{"compound": "alpha-Al2O3", "space_group": "R-3c", "system": "Ga on Al's site next to Si on Al's site, charge -1, C3 symmetry, atom: the defect's Si, with 6 O as neighbours", "method": "HSE06 at r2SCAN's lattice", "Einstein frequency along the stiffest axis (all other atoms fixed) [cm^-1]": 529}
{"compound": "SiO₂ on a 4H-SiC(1-100) substrate", "system": "O vacancy (charge 0; 2.6 Å into the amorphous SiO2 from the interface; nearest its centre are Si at 1.2 Å, Si at 1.4 Å and O at 2.2 Å) in a stack", "method": "PBEsol on HSE06 geometries", "remark": "atoms' shifts narrowly missed their lab check; one small model of the interface", "initial-state ΔBE(Si 2p) due to the defect (avg. of 2 atoms, 3.7 Å from defect center) [eV]": -0.06, "initial-state ΔBE(O 1s) due to the defect (avg. of 2 atoms, 3.7 Å from defect center) [eV]": -0.04}
{"compound": "hydroxylated anatase TiO₂(001) surface (4.7 terminal OH/nm²)", "system": "O atom (bonded to O) of intact adsorbed O3, adsorbed at a surface density of 0.78 × 10¹⁴ per cm²", "method": "r2SCAN+rVV10", "remark": "the real surface's full reconstruction is left out", "r(O-O) [angstrom]": 1.26, "height along the surface normal, measured from the adsorbate-free slab's topmost heavy atom [angstrom]": 0.8}
{"compound": "hydroxylated wurtzite ZnO(0001), with 5.6 bridging OH per nm²", "system": "surface O atom (bonded to H and Zn, and to Zr of the adsorbate; donating an H bond to O; 0.6 Å above the adsorbate-free surface's top heavy atom) beside the adsorbed product of the step O-H* + ZrCp(NMe2)3 → O-Zr(C5H5)(NMe2)2* + HNMe2, coverage 0.92 per nm²", "method": "r2SCAN ΔSCF on r2SCAN+rVV10 geometries", "remark": "its lab check passed, but had no case like this; the slab has an unscreened polarization field; the slab's own field lowers the top's lines by roughly 0.2 eV against the substrate's; the product may have lower forms", "BE(O 1s) relative to E_vac of the surface prior to adsorption (single-line experimental calibration) [eV]": 533.78, "O 1s binding energy shift relative to the substrate peak [eV]": 0.50, "O 1s CLS in the initial-state approximation, relative to the substrate peak [eV]": -0.24}